DFT results

wurtzite aluminium nitride, Ga-O pair (GaAl–ON), charge -1, C1 but nearly Cs symmetry; RPBE at r2SCAN's lattice; average O–Al bond length over 3 bonds to the defect O 1.814 Å